First-principles data

Within PBEsol on r2SCAN+rVV10 geometries, a free-standing (011) film of 8 cation layers cut from non-polar orthorhombic (Pbcn) HfO2 (indexed on a 4.9 × 5.7 × 5.2 Å cell, with 2 H2O taken up on each face per 38 Å² cell) (remark: the same calculation in r2SCAN+rVV10 missed its lab check) is found to have a surface energy γ (mean of both faces, relative to the crystal and free H2O at 0 K) of 0.3 J/m2 and an energy of adsorption on the initially bare film, per H2O (negative when energetically favoured) of -1.618 eV.
a free-standing (010) film of 4 cation layers cut from polar orthorhombic (Pca21) Hf0.5Zr0.5O2 (polar axis c, Hf and Zr in alternate planes, bare) was studied in PBEsol on r2SCAN+rVV10 geometries (remark: not checked against measurements; it may have no barrier to the lower form; only metastable), where its surface energy γ (mean of both faces) equals 1.8 J/m2, its energy with respect to the bulk monoclinic (P21/c) phase equals 796.3 meV per cation and its absolute difference in E_vac between the top and bottom surfaces equals 0.00 eV.
Within RPBE on rescaled PBEsol geometries, the (13 11 -1) surface of Ir in Fm-3m (unreconstructed, vicinal to (110)) (remark: not checked against measurements) is found to have a surface energy γ of 2.6 J/m2.
Within LDA on r2SCAN+rVV10 geometries, a free-standing (0001) film of 4 cation layers cut from hexagonal (P-3m1) La2O3 (1 × (3 O → 2 N) per face per 53 Å² cell, 2×2 surface cell, indices w.r.t. the 3.9 × 3.9 × 6.1 Å cell) (remark: not checked against measurements) is found to have a surface energy γ (mean of both faces, relative to the crystal and free NH3 and H2O at 0 K) of 3.1 J/m2, an energy relative to the bulk hexagonal (P-3m1) phase and free NH3 and H2O at 0 K of 1296.8 meV per cation, an oxygen-to-nitrogen exchange reaction energy of the bare film with NH3, evolving H2O, per 3 O replaced by 2 N (negative when favoured) of 7.151 eV and an absolute difference in E_vac between the top and bottom surfaces of 0.00 eV.